First-principles data

At the r2SCAN + transition-state theory level, an O vacancy that has trapped two H in amorphous InGaZnO$_{4}$ (avg. over sites) (remark: a learned potential made the glass; not checked against measurements) shows a log10 of the lowest-barrier reaction rate (per second) from two H on metals to one H on metal and a hydroxyl at 100 °C in charge state 0 of -2.4, a log10 of the lowest-barrier reaction rate (per second) from two H on metals to one H on metal and a hydroxyl at 250 °C in charge state 0 of 2.1 and a log10 of the lowest-barrier reaction rate (per second) from two H on metals to one H on metal and a hydroxyl at 400 °C in charge state 0 of 4.7.